Simulation summary

Cd4S4SeZn [No. 160], +3.6% biaxial strain in the (0001) plane, other dimensions held
functional: DFT (PBEsol)
total energy per atom referenced to zero strain: 25.52 meV per atom
⟨σ∥⟩ (tension positive): 4.348 GPa

wurtzite indium antimonide [No. 186], -3% biaxial strain in the (0001) plane
functional: PET-OMAD-S (machine-learned potential)
total energy per atom referenced to zero strain: 16.86 meV per atom
⟨σ∥⟩ (tension positive): -2.779 GPa